Calculated properties

At the PBEsol level, Ag1 B1 Pt2 (11-20) (#160) (9.1 Å film) shows an electronic DOS in a window of about ±0.2 eV centered on the Fermi energy of 0.304 states/eV per atom. According to PBEsol, Co1 Mo1 Rh2 (100) (#139) (3.8 Å film) has a magnetic moment of 0.00 μB per atom. At the PBEsol level, a beryllium-on-nickel substitution (Be<sub>Ni</sub>) in beta1-trinickel silicide (1 in 24) shows an energy of substitution of -0.17 eV. At the PET-MAD-S 1.6+D3(BJ) (machine-learned potential) level, a neutral B vacancy in In4GaB2As7 (Imm2) (28-atom cell, from the pure elements) shows an E<sub>f</sub> of 0.36 eV.